HfWO4(101) slab (P4/mmm), 8.7 Å thick film | PBE | mean distance to the nearest neighbour: 2.078 Å | distance between the film's outermost nuclei: 7.643 Å | shortest distance between two atoms: 1.938 Å
SnSi5N8 (Pm), oxygen at the nitrogen position (ON) (site 6 of 8), sublattice concentration 1/16 | r2SCAN | net spin moment of the cell: 1 μB | largest spin moment on one atom: 0.195 μB
Ni, (0001) surface slab, t ≈ 8 Å, outermost Ni atoms replaced with Fe | WC | net moment: 1.57 μB/atom
La5Y3O8H8 (P-4m2) | MACE-MPA-0 (machine-learned potential) | volume: 14.4 Å³/atom
monoclinic GeAs, two-dimensional structure, number of layers: 1 | r²SCAN+D3(BJ) | cleavage energy: 0.36 J/m2
AgCuNiSn (F-43m) | PBE | lowest optical phonon at the zone centre (negative if imaginary): 121.3 cm⁻¹
AlTaO4 (C2/m), (001) surface, 12.3 Å film | PBE0@PBE | electron affinity: 2.00 eV
Mg3ZnO4(110) slab (P4/mmm), 10.6 Å thick film | PBE+D3(BJ) (remark: doubtful: it includes the strain energy of another functional's geometry) | surface energy: 1.29 J/m2
3R-NbS2, two-dimensional structure, N = 2 layers | LDA (remark: doubtful: the result may have an error that comes from the set-up or the analysis) | work function: 6.36 eV
Na4Li2MnCl8 (I4/mmm) | r2SCAN | net spin moment of the cell: 10 μB | largest spin moment on one atom: 4.464 μB
Ga4AsSb3 (Amm2) | PBE | lattice constant a: 4.319 Å | lattice constant b: 8.636 Å | lattice constant c: 12.20 Å
MoSe2, two-dimensional structure | HSE06 | ionization energy: 5.72 eV